Formula & Symmetry & Functional & Remark & Result \\
\hline
ordered Mg0.25Hg0.75Te & I-42m & HSE06 & - & calculated Eg (direct) 0.80 eV; calculated band gap including spin-orbit coupling 0.50 eV; calculated smallest same-k valence-to-conduction gap with SOC 0.50 eV \\
RaMg2RuH8 & P42/mmc & HSE06 & - & calculated Eg (direct) 3.39 eV; calculated band gap including spin-orbit coupling 3.24 eV; calculated smallest same-k valence-to-conduction gap with SOC 3.30 eV \\
CsEuAt3 & Cmcm & r²SCAN+rVV10 & - & calculated Eg (direct) 1.20 eV; calculated band gap including spin-orbit coupling 0.86 eV \\
K3SrAm2O6 & C2/m & HSE06 & - & calculated Eg (direct) 0.40 eV \\
Rb2FeF5 & P4/mmm & HSE06 & - & calculated Eg (direct) 4.88 eV \\
C19H15NO2S & P-1 & HSE06 & - & calculated Eg (direct) 2.93 eV; calculated band gap including spin-orbit coupling 2.93 eV \\
Cs11Tl6Cl29 & C2/m & r²SCAN+rVV10 & - & calculated Eg (direct) 1.78 eV; calculated band gap including spin-orbit coupling 1.75 eV \\
Pb3SnBr8 & R-3m & r²SCAN+rVV10 & - & calculated Eg (direct) 2.45 eV; calculated band gap including spin-orbit coupling 2.01 eV \\
Rb2Hf6O13 & C2/m & HSE06 & - & calculated Eg (direct) 6.43 eV; calculated band gap including spin-orbit coupling 6.15 eV; calculated smallest same-k valence-to-conduction gap with SOC 6.42 eV \\
Ba2(BO3)I & P-3m1 & HSE06 & - & calculated Eg (direct) 5.22 eV; calculated band gap including spin-orbit coupling 5.21 eV; calculated smallest same-k valence-to-conduction gap with SOC 5.21 eV \\
Li2HfBr6 & P-31c & HSE06 & - & calculated Eg (direct) 4.45 eV; calculated band gap including spin-orbit coupling 4.12 eV; calculated smallest same-k valence-to-conduction gap with SOC 4.24 eV \\
tunisite (NaCa2Al4(CO3)4(OH)8Cl) & - & HSE06 & - & calculated Eg (direct) 7.25 eV; calculated band gap including spin-orbit coupling 7.22 eV \\
CaCoSi2O6 pyroxene & - & GW (G₀W₀@r²SCAN) & - & calculated Eg (direct) 4.42 eV; calculated band gap including spin-orbit coupling 4.40 eV; VBM quasiparticle weight Z 0.71; quasiparticle residue at the bottom of the conduction band 0.69 \\
Li4MnHfO6 & C2 & HSE06 & - & calculated Eg (direct) 4.32 eV; calculated band gap including spin-orbit coupling 4.02 eV \\
Cs2Mn3S4 & C222 & HSE06 & - & calculated Eg (direct) 3.38 eV \\
TbHoCl6 & C2 & HSE06 & 4f levels left out & calculated Eg (direct) 6.08 eV \\
CsGdSeS & P-6m2 & HSE06 & - & calculated Eg (direct) 2.79 eV \\
ordered Bi2Se0.5S2.5 & C2/m & HSE06 & - & calculated Eg (direct) 1.03 eV; calculated band gap including spin-orbit coupling 0.43 eV; calculated smallest same-k valence-to-conduction gap with SOC 0.43 eV \\
YBi2S4Cl & C2/m & HSE06 & - & calculated Eg (direct) 2.75 eV; calculated band gap including spin-orbit coupling 1.97 eV; calculated smallest same-k valence-to-conduction gap with SOC 2.26 eV \\
BeBrF & P21/c & HSE06 & - & calculated Eg (direct) 6.86 eV; calculated band gap including spin-orbit coupling 6.82 eV \\
NaTl2MnCl6 & I4/m & HSE06 & - & calculated Eg (direct) 1.66 eV; calculated band gap including spin-orbit coupling 1.62 eV \\
C8H18BBr2NO2 & P-1 & HSE06 & - & calculated Eg (direct) 5.77 eV; calculated band gap including spin-orbit coupling 5.73 eV \\
Na2Ag2CaBr6 & C2/m & HSE06 & - & calculated Eg (direct) 4.17 eV; calculated band gap including spin-orbit coupling 3.95 eV \\
C12H28Cd3N30O2 & C2 & HSE06 & - & calculated Eg (direct) 4.30 eV; calculated band gap including spin-orbit coupling 4.23 eV \\